First-principles data

1. monoclinic indium gallium zinc oxide in P2/m, pair made of In-site W and an interstitial F atom, cation-ordered structure, In site coordinated by 6 O, average distance 2.19 Å, total magnetic moment 0 μB for q = +2 and 1 μB for q = +1, metastable configuration for q = +1: HSE06 (+2/+1) double donor level above the valence band 2.35 eV, (+2/+1) double donor level below the conduction band 0.67 eV